compound & space group & system & functional & remark & result \\
\hline
alpha-aluminum(III) oxide & - & aluminum–oxygen divacancy, global-minimum configuration found for each charge state & DD-r2SCAN & not checked against measurements & lowest principal value of the elastic dipole (positive if it expands the crystal) (charge -1, Fermi level at the valence band top) 2.3 eV; middle principal value of the elastic dipole (positive if it expands the crystal) (charge -1, Fermi level at the valence band top) 5.7 eV; highest principal value of the elastic dipole (positive if it expands the crystal) (charge -1, Fermi level at the valence band top) 14.2 eV \\
indium gallium zinc oxide (InGaZnO$_4$) & P2/m & Li atom occupying a Zn lattice site, cation-ordered supercell, global-minimum configuration found per charge state & HSEsol & not checked against measurements & lowest principal value of the elastic dipole (positive if it expands the crystal) (charge -1, Fermi level at the valence band top) -6.6 eV; middle principal value of the elastic dipole (positive if it expands the crystal) (charge -1, Fermi level at the valence band top) -2.0 eV; highest principal value of the elastic dipole (positive if it expands the crystal) (charge -1, Fermi level at the valence band top) -0.8 eV \\
zinc monoxide (ZnO) & - & N interstitial defect, in the lowest-energy configuration along its migration path & DFT (r2SCAN) & a rival form or path lies close; the supercell may bias an open shell's anisotropy; not checked against measurements & lowest principal value of the elastic dipole (positive if it expands the crystal) (charge +1, Fermi level at the valence band top) 12.6 eV; middle principal value of the elastic dipole (positive if it expands the crystal) (charge +1, Fermi level at the valence band top) 13.0 eV; highest principal value of the elastic dipole (positive if it expands the crystal) (charge +1, Fermi level at the valence band top) 15.7 eV \\
beta-trisilicon tetranitride & - & Re atom occupying a Si lattice site, global-minimum configuration found for each charge state & hybrid DFT (HSE06) & not checked against measurements & lowest principal value of the elastic dipole (positive if it expands the crystal) (charge -1, Fermi level at the valence band top) 5.3 eV; middle principal value of the elastic dipole (positive if it expands the crystal) (charge -1, Fermi level at the valence band top) 17.1 eV; highest principal value of the elastic dipole (positive if it expands the crystal) (charge -1, Fermi level at the valence band top) 18.3 eV \\
3C-SiC & F-43m & B on Si's site next to P on Si's site, in its lowest form at each charge & DFT (r2SCAN) & not checked against measurements & lowest principal value of the elastic dipole (positive if it expands the crystal) (charge 0) -12.8 eV; middle principal value of the elastic dipole (positive if it expands the crystal) (charge 0) -12.7 eV; highest principal value of the elastic dipole (positive if it expands the crystal) (charge 0) -12.0 eV \\
gallium mononitride (GaN) & - & Ni interstitial defect, global-minimum configuration found for each charge state & DD-r2SCAN & not checked against measurements & lowest principal value of the elastic dipole (positive if it expands the crystal) (charge +2, Fermi level at the valence band top) 5.7 eV; middle principal value of the elastic dipole (positive if it expands the crystal) (charge +2, Fermi level at the valence band top) 16.2 eV; highest principal value of the elastic dipole (positive if it expands the crystal) (charge +2, Fermi level at the valence band top) 16.2 eV \\
m-hafnium(IV) oxide & - & W atom occupying a Hf lattice site complexed with an O monovacancy, global-minimum configuration found for each charge state & DD-r2SCAN & the supercell may bias an open shell's anisotropy; not checked against measurements & lowest principal value of the elastic dipole (positive if it expands the crystal) (charge +1, Fermi level at the valence band top) -9.7 eV; middle principal value of the elastic dipole (positive if it expands the crystal) (charge +1, Fermi level at the valence band top) -8.3 eV; highest principal value of the elastic dipole (positive if it expands the crystal) (charge +1, Fermi level at the valence band top) -3.0 eV \\
aluminium nitride (AlN) & - & H interstitial defect complexed with a H interstitial defect, global-minimum configuration found for each charge state & DFT (r2SCAN) & not checked against measurements & lowest principal value of the elastic dipole (positive if it expands the crystal) (charge 0) 5.9 eV; middle principal value of the elastic dipole (positive if it expands the crystal) (charge 0) 5.9 eV; highest principal value of the elastic dipole (positive if it expands the crystal) (charge 0) 6.4 eV \\
elemental silicon (Si) & - & Y interstitial defect, global-minimum configuration found for each charge state & hybrid DFT (HSE06) & the spin is unsure & lowest principal value of the elastic dipole (positive if it expands the crystal) (charge +1, Fermi level at the valence band top) 13.2 eV; middle principal value of the elastic dipole (positive if it expands the crystal) (charge +1, Fermi level at the valence band top) 13.2 eV; highest principal value of the elastic dipole (positive if it expands the crystal) (charge +1, Fermi level at the valence band top) 15.6 eV \\
bixbyite diindium trioxide & Ia$\bar{3}$ & Rh atom occupying an In lattice site, global-minimum configuration found for each charge state & hybrid DFT (HSE06) & not checked against measurements & lowest principal value of the elastic dipole (positive if it expands the crystal) (charge 0) -7.4 eV; middle principal value of the elastic dipole (positive if it expands the crystal) (charge 0) -7.1 eV; highest principal value of the elastic dipole (positive if it expands the crystal) (charge 0) -7.1 eV \\
germanium (Ge) & - & Fe interstitial defect, global-minimum configuration found for each charge state & DFT (r2SCAN) & - & lowest principal value of the elastic dipole (positive if it expands the crystal) (charge +1, Fermi level at the valence band top) 3.7 eV; middle principal value of the elastic dipole (positive if it expands the crystal) (charge +1, Fermi level at the valence band top) 3.7 eV; highest principal value of the elastic dipole (positive if it expands the crystal) (charge +1, Fermi level at the valence band top) 4.9 eV \\
HfZrO4 & Pc & interstitial Al, an ordered alloy, in the lowest form on its migration path & DFT (r2SCAN) & a rival form or path lies close; not checked against measurements & lowest principal value of the elastic dipole (positive if it expands the crystal) (charge +3, Fermi level at the valence band top) 11.2 eV; middle principal value of the elastic dipole (positive if it expands the crystal) (charge +3, Fermi level at the valence band top) 17.0 eV; highest principal value of the elastic dipole (positive if it expands the crystal) (charge +3, Fermi level at the valence band top) 38.5 eV \\
zinc blende Si$_{0.5}$Ge$_{0.5}$ & F$\bar{4}$3m & Cu atom occupying a Si lattice site, ordered alloy, lowest-energy configuration for each charge state & hybrid DFT (HSE06) & the spin is unsure; not checked against measurements & lowest principal value of the elastic dipole (positive if it expands the crystal) (charge -1, Fermi level at the valence band top) -9.0 eV; middle principal value of the elastic dipole (positive if it expands the crystal) (charge -1, Fermi level at the valence band top) 3.1 eV; highest principal value of the elastic dipole (positive if it expands the crystal) (charge -1, Fermi level at the valence band top) 3.1 eV \\
zinc blende boron nitride & - & O atom occupying a N lattice site complexed with a B monovacancy, global-minimum configuration found for each charge state & DFT (r2SCAN) & not checked against measurements & lowest principal value of the elastic dipole (positive if it expands the crystal) (charge 0) -0.9 eV; middle principal value of the elastic dipole (positive if it expands the crystal) (charge 0) -0.9 eV; highest principal value of the elastic dipole (positive if it expands the crystal) (charge 0) 6.6 eV \\
magnesium monoxide (MgO) & - & H interstitial defect complexed with a H interstitial defect, global-minimum configuration found for each charge state & HSEsol & the pair may not be bound; not checked against measurements & lowest principal value of the elastic dipole (positive if it expands the crystal) (charge -2, Fermi level at the valence band top) 20.8 eV; middle principal value of the elastic dipole (positive if it expands the crystal) (charge -2, Fermi level at the valence band top) 26.8 eV; highest principal value of the elastic dipole (positive if it expands the crystal) (charge -2, Fermi level at the valence band top) 27.4 eV \\
hafnon (hafnium(IV) silicate) & - & Sn interstitial defect, in the lowest-energy configuration along its migration path & DFT (r2SCAN) & a rival form or path lies close; not checked against measurements & lowest principal value of the elastic dipole (positive if it expands the crystal) (charge +4, Fermi level at the valence band top) 20.0 eV; middle principal value of the elastic dipole (positive if it expands the crystal) (charge +4, Fermi level at the valence band top) 29.8 eV; highest principal value of the elastic dipole (positive if it expands the crystal) (charge +4, Fermi level at the valence band top) 36.5 eV \\